Relaxed structures from a DFT study of the reaction PH2* + H* → PH* + H2(g) (elimination from an adsorbed fragment; the group's H leaves with the other site's H, and its P atom bonds to that site) at two bonded surface atoms (Ga-PH2 and P-H) on otherwise clean GaP(110)

They can include metastable forms, forms that only their symmetry keeps from distorting, and reference structures, such as a clean host or a free molecule. Many lattices were held, and may come from another functional. Learned potentials proposed many of the starting structures, and made any amorphous part.

A slab (30 Ga, 15 H and 31 P atoms), relaxed in r2SCAN+rVV10 with the first 24 atoms held:
76
Lattice="11.5332 0 0 0 10.8736 0 0 0 25" pbc="T T F"
H 1.922 3.625 6
H 5.767 3.625 6
H 9.611 3.625 6
H 1.922 9.062 6
H 5.767 9.062 6
H 9.611 9.062 6
H 0 0.534 6.114
H 3.844 0.534 6.114
H 7.689 0.534 6.114
H 0 5.97 6.114
H 3.844 5.97 6.114
H 7.689 5.97 6.114
P 0 1.359 7.282
P 3.844 1.359 7.282
P 7.689 1.359 7.282
Ga 1.922 2.718 7.282
Ga 5.767 2.718 7.282
Ga 9.611 2.718 7.282
P 0 6.796 7.282
P 3.844 6.796 7.282
P 7.689 6.796 7.282
Ga 1.922 8.155 7.282
Ga 5.767 8.155 7.282
Ga 9.611 8.155 7.282
P 1.925 4.019 9.211
P 5.768 4.006 9.23
P 9.61 4.012 9.218
Ga 3.854 5.372 9.179
Ga 7.686 5.371 9.177
Ga 11.53 5.371 9.173
P 1.924 9.448 9.218
P 5.769 9.447 9.22
P 9.609 9.452 9.214
Ga 0 10.807 9.178
Ga 3.848 10.805 9.166
Ga 7.688 10.813 9.179
P 0 1.283 11.12
P 3.853 1.295 11.092
P 7.69 1.282 11.119
Ga 1.92 2.646 11.099
Ga 9.608 2.65 11.12
P 3.85 6.705 11.131
P 7.695 6.706 11.125
P 11.525 6.714 11.112
Ga 1.922 8.067 11.106
Ga 5.775 8.074 11.115
Ga 9.608 8.087 11.11
Ga 5.784 2.661 11.157
P 1.924 4.051 13.011
P 1.919 9.457 13.026
P 5.792 9.461 13.039
P 9.601 9.48 13.024
Ga 3.858 10.771 12.99
Ga 7.687 0.001 13.123
P 5.782 3.974 13.102
P 9.606 4.008 13.059
Ga 3.897 5.372 13.12
Ga 7.673 5.374 13.11
Ga 11.514 5.389 13.091
Ga 11.531 10.818 13.091
Ga 1.778 2.335 14.526
Ga 1.927 7.697 14.528
Ga 9.614 7.729 14.531
Ga 9.582 2.255 14.593
Ga 5.786 7.707 14.56
P 3.878 1.37 14.842
Ga 5.931 2.673 15.089
P -0.001 6.582 15.139
P 7.692 1.114 15.181
P 11.514 1.107 15.179
P 3.85 6.591 15.158
P 7.71 6.584 15.156
H 3.7 0.497 15.943
H 4.396 4.02 17.047
P 5.8 3.814 17.124
H 5.655 2.577 17.817

A slab (30 Ga, 15 H and 31 P atoms), relaxed in r2SCAN+rVV10 with the first 24 atoms held:
76
Lattice="11.5332 0 0 0 10.8736 0 0 0 25" pbc="T T F"
H 1.922 3.625 6
H 5.767 3.625 6
H 9.611 3.625 6
H 1.922 9.062 6
H 5.767 9.062 6
H 9.611 9.062 6
H 0 0.534 6.114
H 3.844 0.534 6.114
H 7.689 0.534 6.114
H 0 5.97 6.114
H 3.844 5.97 6.114
H 7.689 5.97 6.114
P 0 1.359 7.282
P 3.844 1.359 7.282
P 7.689 1.359 7.282
Ga 1.922 2.718 7.282
Ga 5.767 2.718 7.282
Ga 9.611 2.718 7.282
P 0 6.796 7.282
P 3.844 6.796 7.282
P 7.689 6.796 7.282
Ga 1.922 8.155 7.282
Ga 5.767 8.155 7.282
Ga 9.611 8.155 7.282
P 1.921 4.015 9.212
P 5.769 4.017 9.212
P 9.611 4.009 9.217
Ga 3.845 5.377 9.183
Ga 7.692 5.378 9.182
Ga 11.53 5.376 9.18
P 1.924 9.446 9.222
P 5.768 9.436 9.228
P 9.609 9.453 9.216
Ga 0.001 10.803 9.176
Ga 3.852 10.798 9.163
Ga 7.682 10.804 9.176
P 3.851 1.283 11.096
P 7.69 1.266 11.128
P 11.531 1.263 11.129
Ga 1.915 2.633 11.096
Ga 5.781 2.644 11.101
Ga 9.61 2.638 11.113
P 3.849 6.713 11.128
P 7.696 6.722 11.12
P 11.525 6.727 11.115
Ga 1.925 8.079 11.126
Ga 9.606 8.098 11.123
Ga 5.772 8.085 11.152
P 9.598 4.026 13.023
P 1.922 4.058 12.983
P 5.781 4.061 13.003
Ga 3.886 10.731 12.982
Ga 3.857 5.436 13.147
Ga 7.695 5.447 13.132
Ga 11.513 5.396 13.089
P 1.925 9.438 13.079
P 5.778 9.38 13.104
P 9.602 9.45 13.077
Ga 0 10.797 13.108
Ga 7.652 10.789 13.101
Ga 1.733 2.391 14.527
Ga 9.607 2.297 14.551
Ga 5.952 2.39 14.556
Ga 1.948 7.65 14.594
Ga 9.582 7.671 14.595
P 3.84 1.394 14.85
P 11.528 6.547 15.148
Ga 5.766 7.98 15.06
P 7.722 1.118 15.192
P 11.504 1.124 15.192
P 3.862 6.55 15.179
P 7.67 6.562 15.176
H 3.883 0.518 15.964
P 5.547 9.403 16.922
H 6.896 9.358 17.36
H 5.122 8.352 17.779

A slab (30 Ga, 15 H and 31 P atoms), relaxed in r2SCAN+rVV10 with the first 24 atoms held:
76
Lattice="11.5332 0 0 0 10.8736 0 0 0 25" pbc="T T F"
H 1.922 3.625 6
H 5.767 3.625 6
H 9.611 3.625 6
H 1.922 9.062 6
H 5.767 9.062 6
H 9.611 9.062 6
H 0 0.534 6.114
H 3.844 0.534 6.114
H 7.689 0.534 6.114
H 0 5.97 6.114
H 3.844 5.97 6.114
H 7.689 5.97 6.114
P 0 1.359 7.282
P 3.844 1.359 7.282
P 7.689 1.359 7.282
Ga 1.922 2.718 7.282
Ga 5.767 2.718 7.282
Ga 9.611 2.718 7.282
P 0 6.796 7.282
P 3.844 6.796 7.282
P 7.689 6.796 7.282
Ga 1.922 8.155 7.282
Ga 5.767 8.155 7.282
Ga 9.611 8.155 7.282
P 1.923 4.011 9.221
P 5.772 4.031 9.199
P 9.622 4.024 9.219
Ga 0.017 5.387 9.185
Ga 3.838 5.376 9.178
Ga 7.694 5.375 9.175
P 1.922 9.447 9.228
P 5.766 9.441 9.217
P 9.605 9.437 9.224
Ga 3.844 10.801 9.166
Ga 7.687 10.808 9.179
Ga 11.529 10.802 9.18
P 3.855 1.292 11.071
P 7.681 1.275 11.119
P 11.522 1.281 11.118
Ga 1.919 2.623 11.107
Ga 9.598 2.643 11.108
Ga 5.76 2.671 11.084
P 0.033 6.743 11.136
P 3.832 6.705 11.138
P 7.679 6.676 11.145
Ga 5.765 8.058 11.105
Ga 9.607 8.055 11.119
Ga 1.968 8.158 11.186
P 1.902 3.98 13.039
P 9.661 9.439 13.031
P 5.783 9.46 12.997
P 5.698 3.921 13.072
P 9.579 3.998 13.055
Ga 7.626 5.312 13.13
Ga 3.838 5.356 13.112
Ga 11.518 5.377 13.083
P 2.051 9.634 13.124
Ga 7.724 10.771 13.081
Ga 0.021 10.854 13.102
Ga 4.042 0.201 13.178
Ga 5.449 1.991 14.44
Ga 5.815 7.727 14.512
Ga 9.627 7.692 14.549
Ga 1.957 7.781 14.517
Ga 9.42 2.237 14.569
Ga 1.434 2.724 14.932
P 7.525 1.056 15.124
P 0.053 6.593 15.124
P 3.872 6.629 15.12
P 11.368 1.106 15.181
P 7.697 6.563 15.158
H 2.803 4.686 16.434
P 4.485 2.692 16.558
P 2.449 3.405 16.965
H 5.283 3.591 17.303
H 4.584 1.566 17.402

A slab (30 Ga, 15 H and 31 P atoms), relaxed in r2SCAN+rVV10 with the first 24 atoms held:
76
Lattice="11.5332 0 0 0 10.8736 0 0 0 25" pbc="T T F"
H 1.922 3.625 6
H 5.767 3.625 6
H 9.611 3.625 6
H 1.922 9.062 6
H 5.767 9.062 6
H 9.611 9.062 6
H 0 0.534 6.114
H 3.844 0.534 6.114
H 7.689 0.534 6.114
H 0 5.97 6.114
H 3.844 5.97 6.114
H 7.689 5.97 6.114
P 0 1.359 7.282
P 3.844 1.359 7.282
P 7.689 1.359 7.282
Ga 1.922 2.718 7.282
Ga 5.767 2.718 7.282
Ga 9.611 2.718 7.282
P 0 6.796 7.282
P 3.844 6.796 7.282
P 7.689 6.796 7.282
Ga 1.922 8.155 7.282
Ga 5.767 8.155 7.282
Ga 9.611 8.155 7.282
P 1.921 4.012 9.221
P 5.767 4.02 9.205
P 9.614 4.018 9.214
Ga 0.005 5.378 9.183
Ga 3.841 5.375 9.183
Ga 7.688 5.373 9.173
P 1.923 9.447 9.222
P 5.763 9.447 9.219
P 9.617 9.448 9.216
Ga 0.003 10.811 9.181
Ga 3.844 10.81 9.18
Ga 7.691 10.804 9.176
P 0.001 1.277 11.128
P 3.856 1.302 11.114
P 7.696 1.283 11.109
Ga 9.616 2.65 11.11
Ga 1.921 2.652 11.126
Ga 5.78 2.651 11.093
P 0.011 6.706 11.14
P 3.833 6.7 11.143
P 7.686 6.723 11.107
Ga 1.929 8.098 11.137
Ga 5.755 8.08 11.118
Ga 9.616 8.072 11.108
P 5.77 4.017 12.999
P 9.594 4.025 13.039
P 9.6 9.444 13.026
P 5.776 9.473 13.034
Ga 3.907 0.031 13.119
P 1.922 3.97 13.097
Ga 0.009 5.365 13.128
Ga 3.846 5.369 13.141
Ga 7.68 5.401 13.081
P 1.958 9.514 13.052
Ga 7.691 10.831 13.082
Ga 11.512 10.804 13.104
Ga 9.509 2.261 14.531
Ga 1.72 2.174 14.577
Ga 5.782 7.728 14.558
Ga 9.62 7.706 14.56
Ga 1.938 7.752 14.556
Ga 5.951 2.587 14.807
P 7.691 6.567 15.148
P 7.642 1.087 15.15
P 11.355 1.081 15.181
P 0.023 6.594 15.159
P 3.853 6.606 15.165
P 3.495 0.9 15.327
H 3.636 3.713 15.867
P 4.383 2.643 16.455
H 1.506 1.201 18.005
H 1.894 1.717 18.379

A slab (30 Ga, 13 H and 31 P atoms), relaxed in r2SCAN+rVV10 with the first 24 atoms held:
74
Lattice="11.5332 0 0 0 10.8736 0 0 0 25" pbc="T T F"
H 1.922 3.625 6
H 5.767 3.625 6
H 9.611 3.625 6
H 1.922 9.062 6
H 5.767 9.062 6
H 9.611 9.062 6
H 0 0.534 6.114
H 3.844 0.534 6.114
H 7.689 0.534 6.114
H 0 5.97 6.114
H 3.844 5.97 6.114
H 7.689 5.97 6.114
P 0 1.359 7.282
P 3.844 1.359 7.282
P 7.689 1.359 7.282
Ga 1.922 2.718 7.282
Ga 5.767 2.718 7.282
Ga 9.611 2.718 7.282
P 0 6.796 7.282
P 3.844 6.796 7.282
P 7.689 6.796 7.282
Ga 1.922 8.155 7.282
Ga 5.767 8.155 7.282
Ga 9.611 8.155 7.282
P 1.921 4.011 9.221
P 5.766 4.019 9.206
P 9.614 4.019 9.215
Ga 0.005 5.378 9.182
Ga 3.84 5.374 9.181
Ga 7.688 5.373 9.172
P 1.922 9.446 9.223
P 5.762 9.446 9.219
P 9.615 9.444 9.218
Ga 0 10.809 9.18
Ga 3.843 10.808 9.18
Ga 7.69 10.803 9.174
P -0.001 1.273 11.129
P 3.855 1.299 11.113
P 7.696 1.281 11.107
Ga 1.919 2.648 11.124
Ga 5.779 2.648 11.092
Ga 9.616 2.65 11.109
P 0.01 6.704 11.142
P 3.831 6.699 11.142
P 7.682 6.719 11.109
Ga 1.926 8.097 11.139
Ga 5.753 8.078 11.117
Ga 9.614 8.068 11.111
P 5.765 4.01 13
P 9.592 4.024 13.039
P 9.602 9.439 13.03
P 5.778 9.471 13.033
Ga 3.91 0.029 13.118
P 1.919 3.97 13.093
Ga 0.007 5.365 13.132
Ga 3.843 5.368 13.138
Ga 7.674 5.396 13.084
P 1.96 9.513 13.055
Ga 7.695 10.827 13.079
Ga 11.513 10.802 13.107
Ga 9.506 2.26 14.532
Ga 1.716 2.175 14.573
Ga 5.779 7.726 14.557
Ga 9.619 7.701 14.564
Ga 1.935 7.753 14.561
Ga 5.949 2.583 14.81
P 7.64 1.08 15.148
P 11.354 1.081 15.183
P 0.023 6.591 15.166
P 3.852 6.604 15.164
P 7.688 6.563 15.15
P 3.493 0.906 15.322
H 3.64 3.723 15.843
P 4.372 2.654 16.451
